* Cu3Ni (I4/mmm), -2% uniaxial strain along [100]: WC average Fermi velocity 5.455 10⁵ m/s
* trigonal Ga1 In3 S1 Se3 (P3m1), -1.5% biaxial strain in the (0001) plane: PBE+D3(BJ) electron effective mass m* 0.11 m_e